{"formula": "ZrCl4 adsorbed on a fluorinated α-Al2O3(1-102) surface bearing 8.2 terminal F/nm² and 8.2 bridging F/nm²", "case": "coverage 0.82 per nm², intact", "xc": "RPBE-D3//r2SCAN+rVV10", "remark": "not checked against measurements; partly dissociated, with a bond stretched by over 18%; the surface is metastable, as it has a lower form; a bond of the surface opens", "electronic adsorption energy ΔE_ads, exothermic negative [eV]": -1.41}
{"formula": "CH3OH on Cp-precovered Rh(111) (1.9 Cp/nm²)", "case": "1.57 nm² cell", "xc": "r2SCAN+rVV10//rev-vdW-DF2", "remark": "the same calculation in rev-vdW-DF2 missed its lab check on clean surfaces; the slab's lower magnetic state isn't used", "adsorbate binding energy (negative = attractive) [eV]": -0.63}
{"formula": "AlH(CH3)2 adsorbed on the mixed aluminum/nickel-terminated (110) face of NiAl already covered with 3.2 CH2CHCH2 species per square nanometer", "case": "0.94 nm² cell", "xc": "optB88-vdW//rev-vdW-DF2", "remark": "the same calculation in rev-vdW-DF2 missed its lab check on clean surfaces", "adsorbate binding energy (negative = attractive) [eV]": -1.75, "change in adsorbate binding energy from the clean surface (positive = weakened, negative = strengthened) [eV]": -0.02}
{"formula": "IrF6* on O-precovered Ir(111), 7.8 O nm⁻²", "case": "1.03 nm² cell", "xc": "optB88-vdW//rev-vdW-DF2", "remark": "the same calculation in rev-vdW-DF2 missed its lab check on clean surfaces", "adsorbate binding energy (negative = attractive) [eV]": -1.71, "change in adsorbate binding energy from the clean surface (positive = weakened, negative = strengthened) [eV]": 0.81}
{"formula": "Ti(C6H6)2 adsorbed on the Ti-precovered Si-terminated C54-TiSi2(111) surface (17.6 Ti/nm²)", "case": "1.82 nm² cell", "xc": "rev-vdW-DF2", "remark": "this method missed its lab check on clean surfaces; it may split as it lands", "adsorbate binding energy (negative = attractive) [eV]": -3.45, "change in adsorbate binding energy from the clean surface (positive = weakened, negative = strengthened) [eV]": -2.39}
{"formula": "Al(N(CH3)2)3 adsorbed on Al/Sc-terminated Al3Sc(111) precovered with 6.9 Cl per nm²", "case": "2.03 nm² cell", "xc": "optB88-vdW//rev-vdW-DF2", "remark": "the same calculation in rev-vdW-DF2 missed its lab check on clean surfaces; the layer rearranges into a higher form than its reference, and a lower one may exist", "adsorbate binding energy (negative = attractive) [eV]": -1.36, "change in adsorbate binding energy from the clean surface (positive = weakened, negative = strengthened) [eV]": 0.78}
{"formula": "CH3CH(CH3)OH on PF3-precovered Ru(0001) (2.9 PF3/nm²)", "case": "1.02 nm² cell", "xc": "RPBE//rev-vdW-DF2", "remark": "the same calculation in rev-vdW-DF2 missed its lab check on clean surfaces", "adsorbate binding energy (negative = attractive) [eV]": -0.02, "change in adsorbate binding energy from the clean surface (positive = weakened, negative = strengthened) [eV]": 0.00}
{"formula": "MoI4* on Mo3Si(110) (Si-terminated) with 5.9 I per nm² pre-adsorbed", "case": "1.35 nm² cell", "xc": "r2SCAN+rVV10//rev-vdW-DF2", "remark": "the same calculation in rev-vdW-DF2 missed its lab check on clean surfaces", "adsorbate binding energy (negative = attractive) [eV]": -0.60}